First-principles data

r2SCAN + T-matrix and Boltzmann transport gives interstitial C in zinc-blende InP [F-43m] (charge +2, no free-carrier scattering) (remark: this method missed its lab check on dopants that give free carriers; the defect's scattering is probably a little low) a kL (300 K, defect conc. 1e17 cm⁻³) of 62.3 W/m·K, a lattice component of the thermal conductivity at 300 K with 1 × 10¹⁸ defects per cm³ of 52.4 W/m·K, a kL (300 K, defect conc. 1e19 cm⁻³) of 32.4 W/m·K and a lattice thermal conductivity at 300 K for a defect concentration of 1 × 10²⁰ cm⁻³ of 14.7 W/m·K.
rev-vdW-DF2 gives a 3-atom tin cluster supported on the bare (10-10) surface of wurtzite ZnO (unreacted with the surface) (remark: the same calculation in r2SCAN+rVV10 missed its lab check) an energy difference between heaped or upright and flat-lying structures (former minus latter) of 1.48 eV.
r2SCAN on HSE06 geometries predicts that the Ge–Cu complex (Ge_{Si}–Cu_{i}) in Si (charge 0, spin 1/2, about C2v symmetry, nucleus: Cu with 9 Si at 2.42 to 2.76 Å and 1 Ge at 2.79 Å, part of the defect and with the most spin) (remark: transition-metal guests' couplings missed their lab check; probably depends on the cell's size) has an isotropic hyperfine coupling constant a_iso for ⁶³Cu of 1472 MHz and an anisotropic part (A∥ − A_iso)/2 of the ⁶³Cu hyperfine interaction of -0.48 MHz.
RPBE on rescaled r2SCAN geometries predicts that an interstitial B atom (B_{i}) in MoP [P-6m2, no. 187] (most stable site, B next to 3 P and 6 Mo, B taken from B2H6 with release of H2) (remark: not checked against measurements) has an energy of solution ΔE_sol (ZPE not included) of 2.50 eV and a heat of solution with the ZPE correction calculated in r2SCAN of 2.17 eV.
r2SCAN meta-GGA gives an O atom (bonded to 4 In; 2.93 Å from the defect) at two interstitial H from a split H2 (charge 0; as one H on metal and a hydroxyl; the metals nearest to either H are In at 1.8 Å, Ga at 2.3 Å, In at 2.7 Å, In at 2.7 Å and In at 2.8 Å) in amorphous indium gallium oxide with an atomic In:Ga ratio of 1:1 (remark: not checked against measurements; a learned potential made the glass; with the core hole its sign may differ) an initial-state contribution to the O 1s binding energy shift from the average over O atoms in the defect-free film of 0.27 eV and a defect-induced initial-state shift in the O 1s binding energy of the same atom of -0.06 eV.
rev-vdW-DF2 predicts that the reaction Mo((CH3)3CN)2(NH)* → Mo((CH3)3CNH)((CH3)3CN)N* on Mo/N-terminated β-Mo2N(001) (remark: this method puts whole depositions too far uphill) has a ΔE_rxn (species adsorbed separately) of 0.16 eV.
HSE06 on r2SCAN geometries predicts that the recoil ejection of GeH from the surface of H-Ge(100)(2×1) with one Ge-H bond on each dimer atom (kick along the outward normal to the group GeH as a whole, which has 3 Ge-Ge bonds to the surface and whose Ge lies 1.45 Å below the highest atom, 1.28 nm² cell at 0 K) (remark: the same calculation in r2SCAN missed its lab check on differences between elements' cohesive energies) has an energy to remove a neutral GeH fragment to infinity without any relaxation of 5.93 eV.
r2SCAN meta-GGA gives an added bromine atom in amorphous Ti35Si22N43 (in one cell, at the most stable site, with nearby atoms Ti 2.52, Ti 2.63, Ti 2.69, Ti 2.71 Å away) (remark: a most stable site has a host atom moved to another place, and a lower one may have been missed; a learned potential made the glass) a frequency of the lowest of three localized Br vibrations with the host held fixed of 129 cm⁻¹, a Br vibrational frequency (host atoms fixed, middle of three modes) of 173 cm⁻¹ and a wavenumber of the highest of three localised bromine modes in a rigid host of 216 cm⁻¹.
r2SCAN meta-GGA gives an In atom (bonded to 5 O; 2.42 Å from the defect) at an O vacancy with one H 3.9 Å away (charge -1; as H on metal; the missing O was bonded to 1 In and 3 Zn; the metals nearest to the vacant site are In at 1.7 Å, Zn at 1.8 Å, In at 2.4 Å, In at 2.5 Å and Zn at 3.2 Å) in amorphous In-Zn oxide (In:Zn = 1:2) (remark: not checked against measurements; a learned potential made the glass; it may ionize in a larger cell; metals trap two of the electrons, and in HSE06 such forms are almost never as stable as charge +1; includes a lasting rearrangement of the glass; without the cell's charged background, about 0.2 eV higher per unit of positive charge; with the core hole its sign may differ) an initial-state contribution to the In 1s binding energy shift from the average over In atoms in the defect-free film of 0.10 eV and a defect-induced initial-state shift in the In 1s binding energy of the same atom of 0.16 eV.
GGA-PBEsol gives a single adatom of Ti at a step of type A (square microfacet) on Re(0001) (remark: the same calculation in r2SCAN+rVV10 missed its lab check on metal adatoms) an adatom adsorption energy at the lower step edge, referenced to the isolated atom (negative if bound) of -7.024 eV.
r2SCAN+rVV10 on r2SCAN geometries predicts that an extra Rh atom in densified amorphous SiO2 (charge 0, mean over cells' lowest sites) (remark: not checked against measurements; the glass is a bond-switching model) has an incorporation energy with respect to bulk Rh of 3.72 eV and a solution energy relative to a free Rh atom of -2.07 eV.
PBEsol on HSE06 geometries gives the Li–Zn complex (LiAl–ZnAl) in AlN (charge 0, spin 3/2, about Cs symmetry, nucleus: Al with 4 N at 1.87 to 1.89 Å, 1.89 Å from the atom with the most spin, mean of 2 alike, the higher in isotropic coupling's size of 2 such) (remark: the isotropic part lacks core polarization) an isotropic ²⁷Al HFCC of -6.98 MHz and a b(²⁷Al) = (A∥ − A_iso)/2 of 0.31 MHz.
PBEsol on r2SCAN geometries gives Os replacing Ti (OsTi) in TiAl3 [I4/mmm, no. 139] (remark: not checked against measurements) an Os impurity formation energy, referenced to bulk Os and bulk Ti of 0.67 eV.
PBEsol (partly with r2SCAN force constants) + T-matrix gives Ni replacing Hf (NiHf) in monoclinic HfO2 [P21/c, no. 14] (charge -2, 2 unpaired electrons) (remark: not checked against measurements; the defect's scattering is probably a little low; a charged defect's resonance can depend on the cell's size; leaves out scattering by the defect's spin or reorientation; the host's anharmonic force constants fit less well than usual) a lowest phonon scattering resonance frequency (sharp or broad) from phase-shift analysis of 3.0 THz.
r2SCAN ΔSCF gives an In atom (neighbours O at 2.05, 2.09, 2.13, 2.15 and 2.15 Å; nearest metal Ga at 2.92 Å) in amorphous phase of In-Ga-Zn-O with 1:3:2 cation stoichiometry (defect-free, quenched sample 8) (remark: not checked against measurements; a learned potential made the glass) an EB(In 3d) − ⟨EB(In 3d, defect-free film)⟩ of 0.17 eV.
rev-vdW-DF2 predicts that CH3CH(CH3)NCCH3* on Al-terminated NiAl(100) (remark: this method missed its lab check) has a ΔEf (vs. CH4(g), NH3(g), H2(g)) of 2.49 eV.